DFT results

clean MgO(100) slab, surface Mg atom (bonded to 5 O, and to N of the adsorbate; level with the adsorbate-free surface's top heavy atom) beside intact adsorbed trisilylamine, coverage 0.71 per nm² | HSE06 ΔSCF on r2SCAN+rVV10 geometries (remark: its lab check passed, but had no case like this; at best metastable, as a reacted form is lower) | binding energy offset of the magnesium 2p3/2 photoemission peak from the substrate's own peak 0.63 eV